DFT results

Ta3Mn3Co3AlGa2 in Imm2
functional: hybrid DFT (HSE06)
remark: doubtful: it includes the strain energy of another functional's geometry
energy of mixing from TaMnCoGa and TaMnCoAl in the F-43m structure: -1.000 meV/atom